crystal, system, theory, remark, result
H interstitial near the interface of pseudomorphic Al0.25Ga0.75As with GaAs(001), "in the GaAs, 5.7 Å from interface 1, relaxed at charge +1 with bonds to 1 As + 1 Ga and at charge -1 with bonds to 1 Ga", HSE06 hybrid DFT, one site in one model; a metastable level; this method missed its lab check, "defect transition level (+1/0) above EV of GaAs 1.24 eV; thermodynamic transition level (+1/0), energy below the conduction band edge of GaAs 0.01 eV; defect transition level (+1/0) above EV of Al0.25Ga0.75As 1.38 eV; thermodynamic transition level (+1/0), energy below the conduction band edge of Al0.25Ga0.75As 0.19 eV"
V_Ga near the interface of Al2O3 on Ga-terminated GaAs(001), "9.0 Å into the GaAs from interface 2, the lower cation-terminated (001) face of GaAs against Al2O3, at a site bonded to 4 As", TASK, one site in one model; a metastable level in HSE06; the defect moves or rebonds away from this site; not converged with the cell's size; the same calculation in HSE06 missed its lab check, defect transition level (+1/0) above EV of GaAs 0.92 eV; defect transition level (+1/-1) above EV of GaAs 0.22 eV
O vacancy in the interfacial region between HfO2 and the Ga-terminated GaAs(001) substrate, "1.1 Å into the amorphous HfO2 from interface 2, the lower cation-terminated (001) face of GaAs against HfO2, at a site bonded to 1 Ga + 2 Hf", HSE06 hybrid DFT, one site in one model; one charge is only metastable; includes a wider rearrangement of the stack; the defect moves or rebonds away from this site; not converged with the cell's size; a lower structure may be missing; this method missed its lab check, "defect transition level (+2/+1) above EV of GaAs 3.74 eV; thermodynamic transition level (+2/+1), energy below the conduction band edge of GaAs -2.49 eV; thermodynamic transition level ε(+2/+1) relative to the valence band maximum of amorphous HfO2 5.93 eV; thermodynamic transition level (+2/+1), energy below the conduction band minimum of amorphous HfO2 -0.38 eV; defect transition level (+2/0) above EV of GaAs 1.99 eV; thermodynamic transition level (+2/0), energy below the conduction band edge of GaAs -0.75 eV"
As vacancy near the interface of pseudomorphic In0.5Ga0.5P on GaAs(001), "4.9 Å into the GaAs from interface 1, site bonded to 4 Ga", HSE06 hybrid DFT, one site in one model; a metastable level; the defect moves or rebonds away from this site; not converged with the cell's size; this method missed its lab check, "defect transition level (-1/-2) above EV of GaAs 1.17 eV; thermodynamic transition level (-1/-2), energy below the conduction band edge of GaAs 0.08 eV; defect transition level (-1/-2) above EV of In0.5Ga0.5P 1.52 eV; thermodynamic transition level (-1/-2), energy below the conduction band edge of In0.5Ga0.5P 0.24 eV; defect transition level (-2/-3) above EV of GaAs 0.72 eV; thermodynamic transition level (-2/-3), energy below the conduction band edge of GaAs 0.53 eV"